1. Zn3Y2 in Cmcm, no. 63: DFT (PBEsol) E_f -0.4 eV/atom
2. BaNb2O6 (barium metaniobate) in Pmma, no. 51: hybrid DFT (HSE06) (remark: without LO-TO splitting) highest optical phonon frequency at Γ 855 cm-1
3. Sc2MoO6 in P42/mnm: r²SCAN+U magnetization M 0.0 μB/atom
4. ScHf in P-6m2, (11-20) surface: DFT (r2SCAN) surface energy γ 1.6 J/m2
5. AuPd6Nb(111) in P4/mmm, no. 123: DFT (r2SCAN) work function 4.8 eV
6. Ruddlesden-Popper barium orthostannate in I4/mmm, no. 139: derived from AMSET without the carriers' screening of phonons (r²SCAN's bands fitted to HSE06's, with spin-orbit coupling), and from the phonons' Boltzmann equation (r²SCAN) maximum n-type thermoelectric figure of merit at 900 K (κ_L scaled from 300 K) 0.081
7. CrAg2O2 in P-3m1, no. 164: Boltzmann equation in r²SCAN proportion of κ_L due to wave-like phonon tunnelling at 300 K (Boltzmann equation, r2SCAN) 0.96 %, r2SCAN average phonon linewidth-to-frequency ratio at 300 K 2.2 %
8. Ce4LiS5 in I4/m, no. 87, element: Li: PBEsol, harmonic (remark: relaxed again to a volume 9% smaller than its try's) single-axis r.m.s. vibration amplitude of lithium at 298 K calculated with the PBEsol functional 0.208 Å
9. In2S5 in C2/m, no. 12: hybrid DFT (HSE06) calculated E_g 1.8 eV
10. Cu2La2O5 in Pbam, no. 55: DFT (r2SCAN) E(first peak) − E(first inflection) 0.6 eV
11. InNb6Sb(211) in Pm-3, no. 200: DFT (r2SCAN) surface energy γ 1.9 J/m2
12. CaNiIn4 in Cmcm: r²SCAN+rVV10 a* − b* -1.4
13. MnCu4In in P63mc: DFT (r2SCAN) E_f -0.1 eV/atom
14. SnLa3 in Pm-3m, no. 221: r²SCAN+rVV10 E_f -0.6 eV/atom
15. luzonite-type Ga3InP4: the Bethe-Salpeter equation for an X-ray absorption spectrum (on r²SCAN's bands) BSE absorption cross-section at the first P K-edge peak 0.34 Mb
16. CuV2O6 in P-1: r²SCAN+U (remark: without LO-TO splitting) highest optical phonon frequency at Γ 958 cm-1
17. Pd3SrP2 in C2/m, no. 12: DFT (r2SCAN) E_f -0.8 eV/atom
18. Mg6SeS5 in C2/m, temperature: 300, grain: 20, mass of: Se, mass: 32.1: Boltzmann equation in r²SCAN, with Se's mass set to 32.1 average lattice thermal conductivity at 300 K (BTE, r2SCAN) with the atomic mass of one element changed 9.50 W/(m·K), maximum directional κ_L at 300 K from the r2SCAN phonon Boltzmann transport equation with one element's mass modified 10.18 W/(m·K), minimum over directions of the lattice thermal conductivity κ_l at 300 K from r2SCAN Boltzmann transport with mass substitution on one element 9.02 W/(m·K), r2SCAN-BTE phonon thermal conductivity anisotropy factor (highest/lowest direction) at 300 K after changing the atomic mass of one element 1.13, isotopically pure average lattice thermal conductivity at 300 K (r2SCAN, BTE, one element's mass changed) 9.71 W/(m·K), mean fractional linewidth ⟨Γ/ω⟩ at T = 300 K from the phonon BTE (r2SCAN, one element assigned a different mass) 1.60 %
19. ZnPd9Sb2(111) in P4/mmm, no. 123: DFT (r2SCAN) surface energy γ 1.4 J/m2
20. Bi2CaTe4 in R-3m, no. 166, temperature: 300: Boltzmann equation in PET-MAD, on a structure that the potential relaxed and DFT didn't proportion of heat-carrying phonon scattering due to 4-phonon interactions at 300 K (Peierls-Boltzmann equation, machine-learning force field) 8.0 %, phonon MFP at 50% of cumulative κ_L at 300 K from the Boltzmann transport equation with an MLIP 28.3 nm, aa component of the lattice thermal conductivity tensor at 300 K (phonon Boltzmann equation, ML interatomic potential) 2.45 W/(m·K), MLIP-based phonon thermal conductivity in the b direction at 300 K from Boltzmann transport theory 2.45 W/(m·K), lattice thermal conductivity along [001] at 300 K obtained by solving the BTE with MLIP force constants 0.64 W/(m·K)
21. ScGa(BO3)2 in R-3: DFT (r2SCAN) lattice thermal conductivity κ_a at 300 K from r2SCAN BTE calculations 15.19 W/(m·K), lattice thermal conductivity along the b axis at 300 K (BTE, r2SCAN) 15.19 W/(m·K), c-axis κ_lat at 300 K from first-principles Boltzmann transport (r²SCAN) 12.73 W/(m·K), thermal-conductivity-weighted median phonon mean free path at 300 K from r2SCAN BTE calculations 40.9 nm, isotopically pure average lattice thermal conductivity at 300 K (r2SCAN, BTE) 14.58 W/(m·K), four-phonon (4ph) share of scattering among the phonons responsible for heat transport at 300 K from the Peierls–Boltzmann equation in r2SCAN 3.0 %
22. Cd2MgS3 in Cmc21, no. 36: hybrid DFT (HSE06) ε_s 8
23. BaIrIn2 in Cmcm, (010) surface: r²SCAN+rVV10 work function 2.1 eV
24. Zn2TeS in I-42d, no. 122, temperature: 300: DFT (r2SCAN) lattice thermal conductivity along the most conductive direction at 300 K (BTE, r2SCAN) 14.56 W/(m·K), isotopically pure average lattice thermal conductivity at 300 K (r2SCAN, BTE) 15.34 W/(m·K), four-phonon (4ph) share of scattering among the phonons responsible for heat transport at 300 K from the Peierls–Boltzmann equation in r2SCAN 18.6 %, thermal-conductivity-weighted median phonon mean free path at 300 K from r2SCAN BTE calculations 222.8 nm, lattice thermal conductivity κ_a at 300 K from r2SCAN BTE calculations 14.28 W/(m·K), lattice thermal conductivity along the b axis at 300 K (BTE, r2SCAN) 14.28 W/(m·K)
25. ZnHgS2 in R3m, no. 160: an optimally tuned hybrid (PBE-based) tuned short-range Hartree–Fock exchange fraction 25.0 %, spread Ω of the Wannier function used in the optimal tuning 2.31 Å²
26. TaCu2RbSe4 in Ama2, no. 40: r²SCAN+rVV10 ε_s 8
27. PdCuF4(110) in C2/m, no. 12: DFT (r2SCAN) surface energy γ 0.6 J/m2
28. tetragonal CoLa2O4 in I4/mmm, no. 139: r²SCAN+DMFT at 600 K with no U on the anions, paramagnetic, at long wavelengths static electronic refractive index (DFT+DMFT) 2.31
29. NiSO4 in Cmcm, temperature: 300: Boltzmann equation in r²SCAN+U (remark: without scattering by spins) average lattice thermal conductivity at 300 K from the Boltzmann transport equation with r2SCAN+U 10.69 W/(m·K), lattice thermal conductivity along the least conductive direction at 300 K (BTE, r2SCAN+U) 9.42 W/(m·K), r2SCAN+U Boltzmann-transport phonon thermal conductivity anisotropy factor (highest/lowest direction) at T = 300 K 1.39
30. CoNb4Si(211) in P4/mcc, no. 124, without spin polarization: DFT (r2SCAN) work function 4.3 eV
31. ZnMg4Se5 in Cmc21, no. 36, temperature: 300: DFT (r2SCAN) lattice thermal conductivity along the most conductive direction at 300 K (BTE, r2SCAN) 13.96 W/(m·K), isotopically pure average lattice thermal conductivity at 300 K (r2SCAN, BTE) 12.68 W/(m·K), four-phonon (4ph) share of scattering among the phonons responsible for heat transport at 300 K from the Peierls–Boltzmann equation in r2SCAN 14.6 %, thermal-conductivity-weighted median phonon mean free path at 300 K from r2SCAN BTE calculations 122.7 nm, lattice thermal conductivity κ_a at 300 K from r2SCAN BTE calculations 10.33 W/(m·K), lattice thermal conductivity along the b axis at 300 K (BTE, r2SCAN) 11.79 W/(m·K)
32. Ga2CuTi in P4/mmm, no. 123: DFT (r2SCAN) λ⟨ω²⟩ (r2SCAN, with any SOC correction) 104 meV², logarithmic average phonon frequency ω_log in r2SCAN, including any spin-orbit correction 18.4 meV, defect-free depairing current density j_dp 0.00 MA/cm²